DFT results

crystal, case, functional, remark, log10[uptake rate on Ru(0001) / uptake rate on HfO2] at 150 °C
"pair of bare Ru(0001) and, as its reference, amorphous HfO2 with 6.7 OH/nm²", "initial uptake of tetrakis(dimethylamido)hafnium after the inhibitor butylamine (100 Pa; a layer with a one-molecule gap in each cell wherever it stays), precursor gas at 10 Pa", transition-state theory on r²SCAN+rVV10 (no better than guessing on published processes), "this method missed its lab check on sticking probabilities; first steps on ideal surfaces, not a film's selectivity; one patch of a glass that a learned potential made; this approach missed its lab check on selectivity", 0.0